First-principles data

When bulk diffusion of Si in Ru is calculated with DFT-r2SCAN (remark: this method missed its lab check), the ΔE_sub of Si relative to the most stable Si state there is 0.00 eV and the ΔE(Si_Ru–V_Ru) vs. the lowest-energy Si configuration there is 2.53 eV.

When the gas-phase ligand exchange AlHCl2 + SiH4 → AlH2Cl + SiH3Cl is calculated with transition-state theory with Eckart tunneling on PW6B95-D3(BJ)//ωB97X-D3(BJ) (remark: not checked against measurements), the log₁₀ of the rate coefficient in cm³ molecule⁻¹ s⁻¹ at 100 °C in the high-pressure limit is -23.1, the log₁₀ of the rate coefficient in cm³ molecule⁻¹ s⁻¹ at 200 °C in the high-pressure limit is -21.0, the log₁₀ of the rate coefficient in cm³ molecule⁻¹ s⁻¹ at 300 °C in the high-pressure limit is -19.5 and the log₁₀ of the rate coefficient in cm³ molecule⁻¹ s⁻¹ at 400 °C in the high-pressure limit is -18.5.

When the reaction Ni(tmeda)Cl2* → NiCl2* + tmeda* on Ni/Si-terminated NiSi(111) precovered with 5.2 CH3 per nm² (1.54 nm² cell, tmeda: tetramethylethylenediamine) is calculated with harmonic transition-state theory on optB88-vdW//rev-vdW-DF2 (remark: the same calculation in rev-vdW-DF2 missed its lab check on clean surfaces' barriers; DFT didn't follow the whole path; may be too fast, as any rise to the separated fragments isn't counted), the log₁₀ of the forward rate constant kf (s⁻¹) at 200 °C is 3.4, the log₁₀ of the forward rate constant kf (s⁻¹) at 300 °C is 5.1, the log₁₀ of the forward rate constant kf (s⁻¹) at 400 °C is 6.2 and the log10 of the probability of reaction per impinging gas molecule at 300 °C, provided the layer does not block it is -5.5.

We ran rev-vdW-DF2 on an ordered monolayer of the alcohol C4H10O (R-OH → RO* + ½ H2, R = butyl) on bare (110)-oriented molybdenum surface (4.77 molecules/nm², 1 per cell) and found that its number of gauche dihedrals in the tail chains is 0 per cell, its average number of bonds formed with the substrate is 3 per molecule and its average adsorbate–substrate bond length d(O–Mo) is 2.21 Å.

When the aqueous cleavage of the Si-O bond of Si-OH at a bridgehead of the cage Si(OSiH2O)3SiH (a cluster model of SiO2) by H3PO4 (3 further explicit waters, etchant at 1 mol/L, associative path) is calculated with ωB97M-V/SMD//B3LYP-D4 (remark: this method missed its lab check), the G(reactant complex) − G(separated reactants) at 25 °C is 24.2 kJ/mol, the relative Gibbs energy of TS1 (Si-O formation, 25 °C, separated reactants taken as zero) is 60.2 kJ/mol, the Gibbs energy change from the separated reactants to the first intermediate (adduct) at 25 °C is 52.2 kJ/mol, the ΔG(IM2) relative to isolated reactants (adduct, T = 25 °C) is 61.2 kJ/mol, the Gibbs energy ΔG of the Si–O bond-breaking transition state TS3 at 25 °C referenced to infinitely separated reactants is 63.2 kJ/mol and the relative Gibbs energy of the post-reaction complex (25 °C, separated reactants as zero) is 19.0 kJ/mol.

We ran rev-vdW-DF2 on an ordered monolayer of the carboxylic acid C5H10O2 (R-COOH → RCOO* + ½ H2, R = butyl) on bare (111)-oriented platinum surface (4.28 molecules/nm², 2 per cell) and found that its number of gauche dihedrals in the tail chains is 0 per cell, its average number of bonds formed with the substrate is 2 per molecule and its average adsorbate–substrate bond length d(O–Pt) is 2.11 Å.

When the aqueous [Sn(C3H4N2)2(H2O)2]²⁺ ion (distorted seesaw, singlet, ligand bound by 2 ring N, protonated at ring N ×2; ligand, in any protonation state: imidazole) is calculated with B3LYP-D4/C-PCM with no outer waters, the internuclear distance between the most positively charged H and the O bonded to it is 0.972 Å, the zero-point energy correction is 513.5 kJ/mol and the Sn coordination number is 4.

When the reaction GaMe3 → GaMe2* + Me* (dissociative adsorption) on bare α-quartz SiO2(0001), closed by siloxane bridges (1.44 nm² cell) is calculated with r²SCAN+rVV10, the TS bond length of the new Ga-O bond is 1.95 Å, the TS bond length of the new C-Si bond is 1.86 Å, the saddle-point distance R(Ga···C) of the bond broken in the reaction is 2.61 Å and the saddle-point distance R(O···Si) of the bond broken in the reaction is 2.82 Å.

When (Mg, V)-codoped w-AlN with Mg on 25% and V on 12.5% of cation sites (0 GPa, one Al30Mg12V6N48 quasirandom supercell, spatially uniform +P to −P switching through P6_3/mmc) is calculated with DFT (LDA) (remark: not checked against measurements), the ferroelectric switching barrier is 52.6 meV per formula unit, the energy difference between the reversed and initial states at fixed dopant positions is -1.1 meV per formula unit and the Ps = ΔP/2 along the c axis is 128.1 μC/cm2.

When W(CO)6 on Ge(100)-(2×1) bearing an OH–H pair on every dimer in the same-side (non-alternating) arrangement along the row (intact molecule, surface coverage 0.78 nm^-2) is calculated with r²SCAN+rVV10, the surface deformation energy is 0.05 eV, the deformation energy of the adsorbate is 0.02 eV, the interaction energy of adsorbate and substrate frozen in their adsorbed geometries is -0.65 eV and the change in nonlocal dispersion energy on adsorption is -0.43 eV.

When cleavage through a sheet of Sb on Si sites in the (100) plane of Si in Fd-3m (1.69 Sb per nm² or 1 per 4 primitive cells of the plane, neutral cell, cut between atomic planes 1.36 Å apart) is calculated with r²SCAN+rVV10 on r²SCAN geometries (remark: not checked against measurements), the segregation energy per Sb atom from the bulk to the relaxed fracture surface (negative for an embrittler) is -2.03 eV, the relative change in relaxed work of separation with respect to the pure crystal is -17.1 % and the ideal work of separation to form two relaxed surfaces is 2.65 J/m².

When the reaction Al(CH3)3Cl* + NiCl* → Al(CH3)2Cl* + Ni(CH3)Cl* on Al-terminated Ni2Al3(10-11) is calculated with optB88-vdW//rev-vdW-DF2 (remark: this method puts whole depositions too far uphill), the reaction energy at infinite separation of the adsorbed species is -0.42 eV.

When the reaction Al-O + HBr → Al-Br + H-O of one molecule with one Al-O bond in amorphous Al2SiO5 (at one 1.81 Å bond picked as typical, with the attacked Al bonded to 4 O, and the leaving O to 3 Al at angles of 110° and 115° to the bond) is calculated with PBE0-D3(BJ) on r²SCAN+rVV10 geometries (remark: barely checked against measurements; a learned potential made the glass; other bonds change too; probably about 0.2 eV too low, to judge by coupled cluster on molecules; the search is unsure in glasses with a metal; the attacked bond doesn't fully break), the E(TS) − E(free molecule) − E(empty glass) is 2.89 eV and the activation energy Ea from the lowest-energy pre-reaction state at the bond is 1.20 eV.

We ran ωB97M-V/C-PCM//B3LYP-D4 on the transformation of SiF3(NHBH2) plus H3PO4 into BH2(NH2) plus SiF3(OP(O)(OH)2) under aqueous conditions (1 molar in pure water, molecules treated as undissociated, explicit solvent omitted) (remark: checked against only a few measurements) and found that its reaction Gibbs energy ΔrG at 25 °C is -35.6 kJ/mol.

We ran PBEsol on r²SCAN geometries on hafnium interstitial in amorphous Ta40W35Si25 (relaxation started from the biggest holes in the network, averaged over sites) (remark: not checked against measurements; a learned potential made the glass) and found that its insertion energy relative to bulk Hf is 1.54 eV.

When a pair made of a Ga-site vacancy and F at the O position (VGa–FO) in monoclinic gallium(III) oxide (mean bond lengths 1.84 Å to the 4 O neighbours of the Ga site and 1.91 Å to the 3 Ga neighbours of the O site, net magnetization 3 μB at charge +1 and 2 μB at charge 0, metastable configuration of charge +1) is calculated with DFT-r2SCAN (remark: one charge would lose its carrier to a band; from an extrapolated curve; such barriers missed their lab check, and real ones can be far lower), the electron capture barrier from Marcus theory (initial charge state +1) is 2.47 eV.

When a pair made of Nb at the Zr position and C at the O position (NbZr–CO) in baddeleyite (zirconium dioxide) (charge 0, spin 1/2, on the O site with 4 Zr at a mean 2.21 Å, about C1 symmetry, nucleus: Zr with 6 O at 2.04 to 2.29 Å and 1 C at 2.38 Å, 2.38 Å from the atom with the most spin) is calculated with DD-PBE0 on HSE06 geometries (remark: hardly checked against measurements for such a metal; this charge is never the stable one; the isotropic part is numerically unsure by about 3 MHz; the isotropic part lacks core polarization), the ⁹¹Zr isotropic hyperfine coupling constant is -49.0 MHz.

When a metal with a share of the trapped electrons at an O vacancy holding one H (charge -1; with two electrons trapped on metals) in amorphous InGaO_x (In/Ga = 1/1) is calculated with DFT-r2SCAN (remark: such values missed their lab check; a learned potential made the glass; some sites may ionize in a larger cell; some sites aren't minima in HSE06; some sites include a lasting rearrangement of the glass; most sites are probably less stable than at charge +1), the gallium-71 quadrupolar coupling magnitude C_Q averaged across 24 sites where the atom is gallium is 22.7 MHz, the magnitude of the weakest ⁷¹Ga NMR quadrupolar coupling C_Q among 24 such Ga sites is 12.2 MHz, the ⁷¹Ga nuclear quadrupole coupling constant C_Q (largest absolute value, 24 sites with Ga in that position) is 52.8 MHz, the SD (1σ) of absolute ⁷¹Ga C_Q values (24 Ga sites) is 8.8 MHz, the mean magnitude of the ⁷¹Ga quadrupole coupling constant C_Q over the 15 sites bonded to 3 O is 23.4 MHz and the mean magnitude of the ⁷¹Ga quadrupole coupling constant C_Q over the 6 sites bonded to 4 O is 18.3 MHz.

We ran RPBE ΔSCF on r²SCAN+rVV10 geometries on an F atom (in F4W; bonded to W; one of 2 alike) of the adsorbed product of the step WF5* → WF4* + F* (earlier: WF6 dissociates at its bond to F) on bare (0001)-oriented cobalt surface (θ = 1.19 nm⁻²) (remark: not checked against measurements; the product may have lower forms) and found that its F 1s binding energy shift relative to F bonded to W in gas-phase WF6 (work function of the adsorbate-free surface added) is -3.74 eV.

We ran HSE06 on r²SCAN+rVV10 geometries on La/P co-doped tetragonal HfO2 (P42/nmc) with 6.25% La and 6.25% P on the cation sites (zero pressure, one Hf28La2P2O64 SQS) (remark: not checked against measurements; the polar phase is strongly distorted; the tetragonal cell is distorted, and is tetragonal only on average) and found that its offset of the highest occupied level from that of the polar Pca2_1 phase, aligned at the anions is -0.10 eV and its CBM relative to the polar Pca21 phase's CBM, anion-aligned is 0.17 eV.

When a Hf atom (bonded to 4 Cl, and to C of the surface) of intact adsorbed HfCl4 on bare 4H-SiC(11-20) (coverage 0.93 per nm²) is calculated with HSE06 ΔSCF on r²SCAN+rVV10 geometries (remark: its lab check passed, but had no case like this; its calibration, in a metal, may not carry over; less sure, as electrons probably drifted into a level that the hole pulls down; less sure for a transition metal in a compound), the Hf 4f7/2 binding energy (referenced to the vacuum level of the adsorbate-free surface, calibrated to one measured line) is 22.64 eV.

We ran rev-vdW-DF2//r²SCAN+rVV10 on the reaction HCl(g) → HCl(surface, split or whole) on C(100)-(2×1):H diamond, one H per dimer atom, loaded with 3.0 adsorbed HCl per nm² (A = 1.01 nm² per surface cell) (remark: r2SCAN+rVV10 missed its lab check on metals; a rebuilt layer, which a real surface needn't reach) and found that its avg. reaction energy, zero to current coverage is 0.17 eV and its mean energy change of the reaction on going from 2.0 nm⁻² to this coverage is -0.26 eV.

We ran RPBE on r²SCAN+rVV10 geometries on a shorted capacitor of polar (Pca21) Hf0.5Zr0.5O2 (001) between O-ended IrO2(100) electrodes (8 cation planes thick, ordered alloy, rutile IrO2 strained to fit the film, abrupt single-domain model, polarization counted from cubic fluorite, with 1/2 N added for each outermost cation at its top interface, at the bottom electrode) (remark: the same calculation in r2SCAN+rVV10 missed its lab check; an electrode reconstructed; includes any change in the interface's bonding) and found that its change in electron Schottky barrier height on polarization reversal (P away from minus toward the electrode) is 1.80 eV.

We ran RPBE on rescaled r²SCAN geometries on a freestanding [001]-oriented nanowire, 1.32 nm in diameter, of orthorhombic zirconium disilicide in Cmcm, #63 (30-atom Zr10Si20 repeat unit) (remark: not checked against measurements) and found that its E − E_bulk per atom at 0 K is 0.491 eV atom⁻¹ and its excess energy per unit nominal surface area at 0 K is 1.53 J/m².

When W on Ge's site in rutile GeO2 in P42/mnm (charge +1, spin 1/2, about D2h symmetry, nucleus: W with 6 O at 1.92 to 1.94 Å, part of the defect and with the most spin) is calculated with DD-PBE0 on HSE06 geometries (remark: transition-metal guests' couplings missed their lab check; the orbital term is left out, and may be large; the isotropic part lacks core polarization), the anisotropic ¹⁸³W hyperfine coupling constant b (A∥ = a + 2b) is -33.9 MHz.

When SiH3CH3 adsorbed on CsCl-type RuSi(110), Ru/Si termination, O precoverage 13.4 nm⁻² (lateral cell area: 0.97 nm²) is calculated with RPBE//rev-vdW-DF2 (remark: the same calculation in rev-vdW-DF2 missed its lab check on clean surfaces; the surface itself rearranges; the layer rearranges into a lower form than its reference; it may split as it lands; may include a further rebuilding of the surface; it binds differently on the clean surface), the weakening of adsorption relative to the clean surface (positive if weaker) is 1.08 eV.

When a pair made of an O-site vacancy and F at the O position (VO–FO) in alpha-aluminum oxide in R-3c, #167 (M_tot = 0 μ_B at q = +3, M_tot = 1 μ_B at q = +2, metastable state at q = +2) is calculated with DFT-HSE06 (remark: the pair isn't bound at some charges; such barriers missed their lab check, and real ones can be far lower), the electron capture barrier from Marcus theory (initial charge state +3) is 1.05 eV, the height of the crossing point above the initial-state minimum in the configuration coordinate diagram, hole capture at q = +2 is 0.61 eV and the Marcus barrier for hole capture in charge state +2 is 0.58 eV.

We ran HSE06 ΔSCF on r²SCAN+rVV10 geometries on a Cl atom (bonded to S, and to Hf of the surface) of intact adsorbed SOCl2 on hydroxylated m-HfO2(-111) with terminal and bridging OH coverages of 2.3 and 2.3 nm⁻² (θ = 0.76 nm⁻²) (remark: not checked against measurements; partly dissociated, with a bond stretched by over 18%; at best metastable, as a reacted form is lower) and found that its Cl 2p3/2 BE shift (reference: Cl attached to S in SOCl2 vapor) is -3.05 eV.

When a pair made of Sc at the Hf position and La at the Zr position (ScHf–LaZr) in HZO in Pc, #7 (polar orthorhombic phase, Hf and Zr in alternate (001) planes, charge -1, spin 1/2, about C1 symmetry, nucleus: Hf with 7 O at 2.03 to 2.26 Å, 3.98 Å from the atom with the most spin) is calculated with r²SCAN on HSE06 geometries (remark: this charge is never the stable one), the Voronoi spin population of the atom is 0.006 electrons.

We ran transition-state theory on RPBE//r²SCAN+rVV10 on the etch step *YF3 + *O + HF(g) + H2O(g) → *YF3-F + *O-H + H2O(g) (HF splitting its H-F bond over YF3 and O, with H2O as the proton's relay) on fluorinated cubic bixbyite Y2O3(111) with F density 9.3 nm⁻² (1.94 nm² slab model) (remark: not checked against measurements; the surface has many forms, and lower ones may exist) and found that its log₁₀[k(25 °C)/s⁻¹] for reaction from the adsorbed complex is -7.1, its log₁₀[k(250 °C)/s⁻¹] for reaction from the adsorbed complex is 1.3 and its log₁₀[k(600 °C)/s⁻¹] for reaction from the adsorbed complex is 5.7.

We ran RPBE on r²SCAN geometries on Rh solute in trigonal divanadium nitride in P-31m, #162 (chemical potentials bounded by the elemental phases or spontaneous vacancy formation, competing compounds not considered) (remark: the same calculation in r2SCAN missed its lab check) and found that its equilibrium Ea for V-vacancy-assisted diffusion from the ground-state site, V-rich is 4.66 eV and its equilibrium activation energy for diffusion by the V vacancy mechanism, relative to its most stable site (N-rich limit) is 3.39 eV.

When Be solute in cubic zirconium mononitride in Fm-3m, #225 (chemical potentials bounded by the elemental phases or spontaneous vacancy formation, competing compounds not considered) is calculated with DFT-r2SCAN (remark: not checked against measurements), the equilibrium activation energy for diffusion by the interstitial mechanism, relative to its most stable site (Zr-rich limit) is 4.66 eV and the equilibrium activation energy for diffusion by the interstitial mechanism, relative to its most stable site (N-rich limit) is 5.66 eV.